[DFT-r2SCAN] low-density amorphous structure of InGaZnO4 at 4.75 grams per cubic centimetre, Zn atom (bonded to 4 O; 2.47 Å from the defect) at an O vacancy holding two H (charge +2; as one H on metal and a hydroxyl; the missing O was bonded to 2 In and 1 Ga; nearest metals Ga at 1.7 Å, In at 2.0 Å, In at 2.3 Å, In at 3.6 Å and Zn at 4.6 Å) (remark: such values missed their lab check; a learned potential made the glass): ⁶⁷Zn NMR quadrupolar coupling parameter C_Q = 29.2 MHz, quadrupolar asymmetry parameter ηQ = 0.24
[HSE06 on r2SCAN geometries] amorphous indium gallium zinc oxide with an atomic ratio of In:Ga:Zn = 2:1:1, Zn atom (bonded to 4 O; 3.07 Å from the defect) at interstitial H (charge -1; as a hydroxyl; nearest metals Zn at 2.5 Å, Ga at 2.8 Å, In at 2.8 Å, In at 3.0 Å and In at 3.0 Å) (remark: such values missed their lab check; a learned potential made the glass; it may ionize in a larger cell; metals trap two of the electrons, and in HSE06 such forms are almost never as stable as charge +1): ⁶⁷Zn NMR quadrupolar coupling parameter C_Q = 25.8 MHz